ωB97X-D3(BJ) gives the reactant complex of the gas-phase ligand exchange Ru(CH2CHCH2)2(cod) + AlCl3 → Ru(CH2CHCH2)(cod)Cl + Al(CH2CHCH2)Cl2 (singlet; cod: 1,5-cyclooctadiene) a ruthenium–carbon distance for the bond that the reaction cleaves of 2.14 Å, a Mayer bond order (MBO) of the Ru–C bond cleaved during the reaction of 1.64, an aluminum–chlorine distance for the bond that the reaction cleaves of 2.11 Å, a Mayer bond order (MBO) of the Al–Cl bond cleaved during the reaction of 1.13, a Ru–Cl distance (bond formed in the reaction) of 4.86 Å and a MBO(Ru–Cl) for the bond formed during the reaction of 0.00.
ωB97X-D3(BJ) gives the gas-phase ligand exchange Ru(acac)2(CO)2 + Al(CH3)3 → Ru(acac)(CH3)(CO)2 + Al(acac)(CH3)2 (acac: acetylacetonate) a length of the newly formed Ru–C bond in the first product of 2.05 Å, a first-product Mayer bond order for the newly created Ru–C bond of 1.11, a Hirshfeld charge of Ru in the first product of 0.41 e, a new Al–O bond length in the second product of 1.85 Å, a MBO of the newly formed Al–O bond in product 2 of 1.34 and a q_Hirshfeld(Al) in product 2 of 0.50 e.
ωB97X-D3(BJ) predicts that the gas-phase protolysis Ru(C2H5)Cp(CO)2 + CH3SH → Ru(CH3S)Cp(CO)2 + C2H6 has a length of the first reactant's ruthenium–carbon bond undergoing reaction of 2.13 Å, a MBO of the reacting Ru–C bond in reactant 1 of 0.91, a q_Hirshfeld(Ru) in the first reactant of 0.33 e, a length of the reacting H–S bond in the second reactant of 1.34 Å and a Mayer bond order (MBO) of the reactive H–S bond in the second reactant of 0.98.
ωB97X-D3(BJ) gives an intermediate of the gas-phase reaction RuCp2 + Si(NH2)(OSiH3)3 → Ru(NH2)Cp + Si(OSiH3)3(cyclo[CHCHCHCHCH]) (singlet, with both the old and the new bonds; second reactant: a molecular model of an amino group on oxide; surface modeled: silicon oxynitride) a ruthenium–carbon distance for the bond that the reaction cleaves of 2.14 Å, a Mayer bond order (MBO) of the Ru–C bond cleaved during the reaction of 2.35, a silicon–nitrogen distance for the bond that the reaction cleaves of 1.94 Å, a Mayer bond order (MBO) of the Si–N bond cleaved during the reaction of 0.86, a Ru–N distance (bond formed in the reaction) of 2.11 Å and a MBO(Ru–N) for the bond formed during the reaction of 0.63.